{"compound": "monoclinic SbAs₃O₆", "space_group": "P2₁", "method": "an optimally tuned hybrid with spin-orbit coupling", "calculated E_g [eV]": 5.7}
{"compound": "triclinic Cs₄TiO₄", "space_group": "P1̄", "system": "temperature: 300", "method": "Boltzmann equation in r²SCAN", "average phonon broadening relative to mode frequency at 300 K from the BTE with the r2SCAN functional [%]": 11.02}
{"compound": "cubic AgScSe₂", "space_group": "Fd3̄m", "method": "DFT (r2SCAN)", "mean atomic volume [Å3/atom]": 22}
{"compound": "trigonal KPrSnTeSe₂", "space_group": "P3m1", "method": "r²SCAN+rVV10", "G [GPa]": 21, "Young's modulus [GPa]": 52}
{"compound": "orthorhombic Li₂BaTe₂", "space_group": "Pnma", "method": "evGW0", "calculated E_g [eV]": 3.4}
{"compound": "trigonal Sc₉Mg₃O₂", "space_group": "P3̄m1", "system": "(022̄1) slab", "method": "DFT (r2SCAN)", "WF [eV]": 3.9}
{"compound": "Ti2NbWC4", "space_group": "Cmmm", "method": "DFT (r2SCAN)", "theoretical density [g/cc]": 8.37, "formation energy ΔE_cp relative to the most competing phases [meV atom⁻¹]": 50, "cohesive energy E_c [eV per atom]": 7.46, "electronic DOS g(E_F) [per eV per atom]": 0.33}
{"compound": "monoclinic Be₁₂SiB₆", "space_group": "Cm", "method": "DFT (r2SCAN)", "magnetic moment per atom [μB/atom]": 0.0}
{"compound": "cubic Cu(CO)(PF₆)", "space_group": "P2₁3", "system": "element: O", "method": "the Bethe-Salpeter equation for an X-ray absorption spectrum (on r²SCAN's bands)", "BSE absorption cross-section at the first O K-edge peak [Mb]": 7.50}
{"compound": "In4AsP3", "space_group": "Pmn21", "method": "r²SCAN+rVV10", "G [GPa]": 32, "Young's modulus [GPa]": 83}
{"compound": "trigonal GaGeAs", "space_group": "P3m1", "method": "hybrid DFT (HSE06)", "calculated E_g [eV]": 1.2}
{"compound": "orthorhombic IrPtP₄", "space_group": "Pbca", "method": "DFT (r2SCAN)", "formation energy ΔE_cp relative to the most competing phases [meV atom⁻¹]": 16}
{"compound": "Hf(CN2)2", "space_group": "Pbcn", "method": "DD-r²SCANH with spin-orbit coupling", "minimum direct energy gap less the fundamental gap with the dielectric-dependent hybrid DD-r²SCANH [eV]": 0.03}
{"compound": "rhombohedral CClF₃", "space_group": "R3m", "method": "r²SCAN+rVV10", "G [GPa]": 5, "Young's modulus [GPa]": 12}
{"compound": "monoclinic Cr₂F₅", "space_group": "C2/c", "system": "temperature: 300", "method": "Boltzmann equation in PET-OMat, on a structure that the potential relaxed and DFT didn't", "average phonon linewidth-to-frequency ratio at 300 K from the Boltzmann transport equation with a machine-learned interatomic potential [%]": 4.34, "coherence (tunnelling) conductivity normalised to total κ_L at 300 K (BTE, MLIP force constants) [%]": 17.60, "relative weight of the four-phonon channel in the scattering of phonons that carry heat, from MLIP-based Boltzmann transport at 300 K [%]": 18.9, "cutoff MFP giving half of the total lattice thermal conductivity at 300 K by the BTE with a machine-learned force field [nm]": 3.9}
{"compound": "3C-SiC", "system": "temperature: 300, grain: 20", "method": "r²SCAN+rVV10", "c-axis κ_lat at 300 K from first-principles Boltzmann transport (r²SCAN) [W m⁻¹ K⁻¹]": 501.03, "lab value": "thermal conductivity = 4.9 W/(cm K) (β)"}
{"compound": "ThAl2", "space_group": "P6/mmm", "method": "DFT-PBEsol", "bulk modulus B_0 [GPa]": 92}
{"compound": "tetragonal CaBi₂O₄", "space_group": "P4₂/mbc", "method": "r²SCAN+rVV10", "mean atomic volume [Å3/atom]": 19}
{"compound": "rhombohedral CuAl₃Se", "space_group": "R3̄m", "method": "DFT (r2SCAN)", "mean atomic volume [Å3/atom]": 19}
{"compound": "Nb3VB8", "space_group": "P6/mmm", "method": "DFT (r2SCAN)", "magnetic moment per atom [μB/atom]": 0.0}
{"compound": "tetragonal ZnAs₂", "space_group": "I4₁22", "method": "hybrid DFT (HSE06)", "formation energy per atom [eV per atom]": -0.2, "lab value": "ZnAs2 (P21/c): formation enthalpy = -10 kcal/mol (298 K)"}
{"compound": "ScC", "space_group": "Pmmn", "method": "DFT-PBEsol", "mean atomic volume [Å3/atom]": 12}
{"compound": "tetragonal MgZn₂BeO₄", "space_group": "I4̄2m", "method": "DFT (r2SCAN)", "maximum thickness-mode coupling k_t² for longitudinal bulk acoustic waves [%]": 3.5, "highest longitudinal piezoelectric charge constant [pC/N]": 4.6, "maximum longitudinal piezoelectric stress coefficient [C m⁻²]": 0.84, "maximum effective transverse piezoelectric coefficient e31,f [C m⁻²]": 0.88, "largest g_33 over all crystal orientations [mV m/N]": 61.9, "(e31,f²/ε)_max [GPa]": 11.0}
{"compound": "triclinic Ca₃SiO₄I₂", "space_group": "P1̄", "method": "r²SCAN+rVV10", "magnetic moment per atom [μB/atom]": 0.0}
{"compound": "monoclinic LaHgGaTiO₆", "space_group": "Pc", "method": "r²SCANh", "clamped-ion dielectric permittivity ε(∞)": 5.35, "lowest optical phonon frequency ω_opt(Γ) [cm⁻¹]": 52, "maximum phonon frequency ω_max at Γ (with NAC) [cm⁻¹]": 774}
{"compound": "tetragonal HgCd₃Se₄", "space_group": "I4̄2m", "system": "temperature: 300", "method": "Boltzmann equation in r²SCAN+rVV10", "lattice thermal conductivity (κ_xx + κ_yy + κ_zz)/3 at 300 K (r2SCAN, BTE) [W m⁻¹ K⁻¹]": 1.08, "300 K lattice thermal conductivity (LTC) in the lowest-κ direction from r2SCAN Boltzmann transport calculations [W m⁻¹ K⁻¹]": 1.07, "κ_L anisotropy (max/min) at 300 K from the r²SCAN phonon BTE": 1.02, "mode-averaged phonon linewidth normalized by frequency at 300 K in r2SCAN with van der Waals corrections [%]": 3.3, "Wigner coherence term as a fraction of the total lattice thermal conductivity at 300 K (r2SCAN, Boltzmann transport) [%]": 9.63}
{"compound": "Al4As2S3", "space_group": "Pna21", "method": "r²SCAN+rVV10", "mean atomic volume [Å3/atom]": 22}
{"compound": "tetragonal SrPd₂Al₂", "space_group": "I4/mmm", "system": "(105) slab", "method": "DFT-PBEsol", "surface energy [J/m^2]": 1.0}
{"compound": "trigonal SrCd₂Sb₂", "space_group": "P3̄m1", "system": "temperature: 600, bands: hse06, carriers: holes, doping: 19", "method": "AMSET without the carriers' screening of phonons (r²SCAN's bands fitted to HSE06's, with spin-orbit coupling)", "thermoelectric power from AMSET for 10¹⁹ holes/cm³ at 600 K [μV K⁻¹]": 297, "AMSET power factor S²σ at optimal hole doping at 600 K [μW/(cm K²)]": 16.8, "maximum p-type power factor along the best axis at 600 K from AMSET [μW/(cm K²)]": 18.1, "AMSET p-type PF_best/PF_worst at 600 K and the optimal doping for the best axis": 1.1, "peak p-type ZT at 600 K with an assumed lattice thermal conductivity": 0.60}
{"compound": "L10 MnGa", "space_group": "P4/mmm", "method": "DFT (r2SCAN)", "calculated E_g [eV]": 0.0}
{"compound": "rhombohedral VW₂B₆", "space_group": "R3̄m", "method": "r²SCAN+rVV10, with independent particles", "k_film(248 nm)": 1.92, "film RI at 248 nm": 2.67}
{"compound": "NiAlSi", "space_group": "F-43m", "method": "DFT (r2SCAN)", "minimum principal-axis plasma energy ħω_p,min [eV]": 7.36, "ratio of the two largest principal plasma energies (smaller/larger)": 1, "α_sol (flat surface) [%]": 34, "light transmittance τ_v of a layer of thickness 10 nm under daylight illumination [%]": 68, "plasmonic figure of merit −ε′/ε″ at 633 nm": 0.68, "reflectance at 633 nm [%]": 39}